{"formula": "6-cation-layer unsupported (101) slab of anatase TiO2 (space group I41/amd)", "case": "2×1 cell, bare, 1 Hf_Ti per 39 Å² cell, dopants in the middle layers", "xc": "r2SCAN+rVV10", "remark": "not checked against measurements", "mean effective coordination number of Hf": 6.0, "mean bond length of Hf [Å]": 2.039, "mean Bader charge of Hf [e]": 2.63, "mean change in the bond vectors far from the dopants [Å]": 0.01}